Calculated properties

compound & case & theory & remark & QCC C_Q for Zn-67 [MHz] & asymmetry parameter η of the electric field gradient tensor \\
\hline
amorphous InGaZnO$_4$ with a low mass density of 5.53 g cm⁻³ & Zn atom (bonded to 5 O at 1.95 to 2.20 Å), defect-free, quenched sample 5 & r2SCAN & such values missed their lab check; a learned potential made the glass & -22.6 & 0.13 \\